DFT results

crystal & symmetry & system & experiment & functional & result \\
\hline
tetragonal Ru$_5$NbY$_2$Si$_2$ & #127 & Ru-99 Moessbauer spectrometry & - & r²SCAN & average isomer shift relative to Ru metal -0.26 mm/s \\
Ca2Pd3InGe4 & P-4m2 & - & - & r²SCAN & calcium 3d density of states at the Fermi energy per eV per calcium atom 0.29; palladium 4d density of states at the Fermi energy per eV per palladium atom 0.30; indium 5s density of states at the Fermi energy per eV per indium atom 0.027; indium 5p density of states at the Fermi energy per eV per indium atom 0.17; germanium 4s density of states at the Fermi energy per eV per germanium atom 0.077; germanium 4p density of states at the Fermi energy per eV per germanium atom 0.51 \\
monoclinic Ni$_4$Pu & #12 & - & - & r²SCAN & product of resistivity and electron mean free path along the least favourable axis 25.4 ×10⁻¹⁶ Ω m²; charge-current spin polarization P$_j$ -50 % \\
monoclinic V$_2$NaO$_4$ & #15 & - & V2NaO4 (CaFe2O4 type, Pnma): Curie-Weiss temperature = 96 K (single crystal, Curie-Weiss fit above 180 K, field 5.87 T in ab plane, 23Na NMR Knight shift) & r2SCAN+U & Curie temperature 78 K; T$_{MF}$ 707 K; Curie–Weiss θ 707 K; energy span of the magnon dispersion 488 meV \\
hexagonal Ga$_3$Mg$_4$ & #176 & - & - & r²SCAN & atomic volume 19.4 A^3/atom \\
monoclinic CuTlF$_2$ & #11 & - & - & r2SCAN+rVV10 & energy above the ground-state hull 149 meV per atom; atomization energy per atom 3.60 eV atom⁻¹; calculated density 7.18 g cm⁻³; formation energy per atom including spin-orbit coupling -1.492 eV atom⁻¹ \\
tetragonal RuMn$_3$La$_4$Si$_4$ & #115 & - & - & r2SCAN with spin–orbit coupling & MAE per unit volume 0.65 MJ/m³; magnetocrystalline anisotropy energy 0.35 meV per magnetic atom; spin magnetization 0.09 T \\
monoclinic Ni$_7$Cr$_3$ & #12 & - & - & r²SCAN & product of resistivity and electron mean free path along the least favourable axis 27.3 ×10⁻¹⁶ Ω m² \\
triclinic C$_{20}$H$_{18}$N$_4$O$_{15}$P$_2$V$_4$ & #2 & - & - & r2SCAN+rVV10 & N 2p orbital occupancy per atom 3.4; band center ε_2p − E$_{VBM}$ of occupied N states -5.19 eV; H 1s orbital occupancy per atom 0.6; band center ε_1s − E$_{VBM}$ of occupied H states -6.81 eV; V 3d orbital occupancy per atom 3.0; band center ε_3d − E$_{VBM}$ of occupied V states -4.49 eV \\
Ba3LaAu2Ga6 & P6/mmm & - & - & r²SCAN & ε$_2$^inter(3 eV) 6.8; ε$_2$^inter(5 eV) 8.3 \\
Co4Ga & P-1 & - & - & r²SCAN & total magnetic moment per atom 1.35 Bohr magnetons per atom \\
monoclinic UMg$_2$Li$_3$Se$_6$ & #12 & - & - & r²SCAN & electron effective mass along b 5.1 m0; electron m* at 10° relative to the a–b plane normal 5.1 m0; m$_e$* (10° from [100]) 9.3 m0 \\